DFT results

Compound, System, Method, Remark, Result
Hf2Si2O5N2 with an amorphous structure, "reaction Hf-N + H2 → Hf-H + H-N of one molecule with one Hf-N bond, one typical bond, r = 2.46 Å, θ(Hf–N–X) = 94°/94°/127°, nearest neighbors of attacked Hf: 5 O and 3 N, of leaving N: 1 Si and 3 Hf", r2SCAN+rVV10, "barely checked against measurements; a learned potential made the glass; probably about 0.2 eV too low, to judge by coupled cluster on molecules; the search is unsure in glasses with a metal; a higher saddle may lie on the way", ΔE‡ (relative to the separated gas molecule and glass) 2.04 eV; ΔE‡ relative to the molecule's lowest minimum beside the bond 1.04 eV
otherwise H-terminated diamond (111) surface, "reaction SiH2(g) → SiH2* (addition to dangling bonds; the Si atom bridges the two sites) at two neighbouring top atoms (bare C and bare C), 0.88 nm² surface cell", ωB97M-V//r2SCAN+rVV10, r2SCAN+rVV10 missed its lab check on barriers; a lower path may exist; a spin crossing wasn't calculated; a structure isn't fully relaxed; its electronic state is in doubt, ΔETS with reactants at infinite separation as reference -2.61 eV
GeSe with an amorphous structure, "reaction Ge-Ge + H2O → Ge-OH + H-Ge of one molecule with one Ge-Ge bond, lowest value found among bonds of this type", PBE0-D3(BJ) on r2SCAN+rVV10 geometries, "barely checked against measurements; a learned potential made the glass; probably about 0.2 eV too low, to judge by coupled cluster on molecules", ΔE‡ (relative to the separated gas molecule and glass) 0.45 eV
amorphous SiO2 film surface carrying 4.1 fluorine atoms per nm², "etch step (*O)2SiF2 + Cl(g) → (*O)SiClF2 + *O• (Cl• breaking the Si-O back bond, from the Si side), Si site, starting bonds (Å): F 1.56, F 1.58, O 1.60, O 1.61, cell 1.45 nm²", r2SCAN+rVV10, "this method missed its lab check on barriers; a lower path may exist; one patch of a glass that a learned potential made; one site of one small amorphous model; semilocal DFT tends to lower or remove radicals' barriers; the surface is metastable, as it has a lower form; without the halogen atom's spin-orbit coupling", saddle-point energy relative to the separated reactants 1.39 eV